fcc Cu with interstitial C at its Σ5 (210)[001] symmetric tilt grain boundary, one C atom per 0.14 nm² of boundary, pulled along its normal at 0 K with the lateral lattice held, 30-site bicrystal 3.6 Å across at its narrowest with boundaries 12 Å apart, strain counted from the clean bicrystal's length, tension positive / r2SCAN meta-GGA (remark: not fully relaxed) / stress along the loading direction at 24% strain 12.6 GPa
Σ3 (111)[1-10] symmetric tilt grain boundary in L12 Al3Sc, pulled along its normal at 0 K with the lateral lattice held, 40-site bicrystal 5.8 Å across at its narrowest with boundaries 12 Å apart, 450 eV cutoff, strain counted from the clean bicrystal's length, tension positive / r2SCAN meta-GGA / stress along the loading direction at 16.5% strain 14.7 GPa / stress along the loading direction at 17.25% strain 11.7 GPa / stress along the loading direction at 18% strain 12.1 GPa / stress along the loading direction at 21% strain 13.4 GPa / stress along the loading direction at 24% strain 12.0 GPa
interstitial O at the (11-21)[1-100] symmetric tilt grain boundary in hcp Ti, one O atom per 0.25 nm² of boundary, pulled along its normal at 0 K with the lateral lattice held, 36-site bicrystal 5.1 Å across at its narrowest with boundaries 13 Å apart, strain counted from the clean bicrystal's length, tension positive / DFT (PBEsol) (remark: a lower structure of the boundary may exist; the cell's two boundaries interact; the boundary hardly binds this guest, so it's unlikely to reach this coverage; not fully relaxed) / stress along the loading direction at 25.5% strain 17.9 GPa / stress along the loading direction at 30% strain 11.8 GPa